ordered CaHf0.5Zr0.5Sb0.5P1.5 (Pm), at 2 gigapascals by r²SCAN+rVV10 -> D(E) averaged from about 0.2 eV below to about 0.2 eV above EF 0.145 states/eV per atom
ordered Sc3Pt2Al0.5Ga0.5 (C2/m) by DFT (PBEsol) -> formation energy -1.03 eV/atom
Ti2Zn2Sn (Cmmm), cell parameters taken from Sc2Zn2Sn by r2SCAN meta-GGA -> electron-phonon coupling constant λ 0.605, electron mean free path at 300 K 1.951 nm
MgHf2 (C2/m) by DFT-LDA -> calculated energy gap 0.00 eV